When FrScS2 in P63/mmc is calculated with PET-MAD-S 1.6 (machine-learned potential), the bulk modulus is 53 GPa. When Au₃Li in P4/mmm, no. 123 (fixed Au₃Zn cell) is calculated with PET-OMAD-S (machine-learned potential), the lowest optical phonon frequency at Γ (imaginary shown as negative) is 56.35 cm⁻¹. We ran DFT (LDA) on GeInSbSe in P3m1, no. 156 (remark: doubtful: it relaxed to a cell whose proportions differ from the given one's by over 8%) and found that its lowest optical phonon frequency at Γ (imaginary shown as negative) is 40.93 cm⁻¹. When β-MoGe2 in I4/mmm (-3.6% uniaxial strain along [100]) is calculated with PET-MAD-S 1.6 (machine-learned potential), the strain energy per atom is 16.75 meV atom⁻¹ and the uniaxial tensile stress (negative in compression) is -9.964 GPa. When Ga4P2AsSb in P3m1 (-2% uniaxial strain along [1-100]) is calculated with GFN1-xTB (tight binding), the atomic volume is 24.1 Å3/atom. When GaSbTeO6 in P312 is calculated with DFT-r2SCAN, the effective mass of electrons is 0.37 mₑ. We ran DFT-HSE06 on LaIrH₆ in R3̄m, no. 166 (biaxially strained by +1.2% in the (112̄0) plane) and found that its calculated direct gap Eg,dir is 4.048 eV. When Cr₆PdPtN₂ in Fm3̄m, no. 225 is calculated with AM05, the density of states within about 0.2 eV of the Fermi energy is 1.424 states/eV per atom.